Simulation summary

tetragonal Nb4N3 (niobium nitride) (#139), F_{i}, additional low-energy F_i geometry, neighbours Nb ×6 and N ×12, nearest pristine-lattice Nb site at 2.07 Å by DFT (r2SCAN) => minimum F-Nb distance 2.42 Å, minimum F-N distance 3.05 Å